CaO$_{4}$Cl$_{2}$ [#68], nanosheet, 2 layers thick by rMS-RPBEl → computed smallest direct gap 3.558 eV
rock-salt lead polonide (110), 11.6 Å thick film by HSE06 → computed smallest direct gap 0.465 eV
Ca2N2S [C2/c], (010) surface, 3.9 Å film by TM → computed smallest direct gap 0.205 eV
SbSeCl [#12] by HSE06+D3 → computed smallest direct gap 2.043 eV
Pb$_{4}$SSe$_{2}$Te (11$\bar{2}$0) [#160], 6.5 Å thick film by PBEsol → computed smallest direct gap 0.646 eV
Pb$_{4}$CdS$_{5}$ (110) [#79], 19.4 Å thick film by HSE06 → computed smallest direct gap 1.808 eV
KLi2AcBi2 [P-3m1], (11-20) surface, 4.9 Å film by HSEsol → computed smallest direct gap 1.300 eV
BaTeSe$_{2}$ (001) [#15], 3.6 Å thick film by PBEsol → computed smallest direct gap 1.121 eV
orthorhombic bismuth(III) fluoride (100), 13.0 Å thick film by HSE06 → computed smallest direct gap 5.917 eV
SnAu$_{2}$F$_{8}$ [#2] by HISS → computed smallest direct gap 3.798 eV
BeCd3S4 [I-42m], (100) surface, 11.2 Å film by HSE06 → computed smallest direct gap 1.720 eV
Mg$_{2}$SeTe [#123] by mBEEF → computed smallest direct gap 1.561 eV
Hf$_{2}$ZrTiS$_{8}$ [#6], nanosheet, 1L nanosheet by HSE06+D3 → computed smallest direct gap 1.553 eV
RbKC2 [Pnma], (010) surface, 11.4 Å film by HISS → computed smallest direct gap 4.087 eV
AlB$_{2}$N$_{2}$P (100) [#119], 5.9 Å thick film by HSE06 (remark: doubtful: the cells may differ in a second way, such as a distortion that only some of them made, so their differences needn't come from the stated change) → computed smallest direct gap 2.114 eV
Ba2SrIn2As4 [C2/m], (010) surface, 6.5 Å film by LDA → computed smallest direct gap 0.215 eV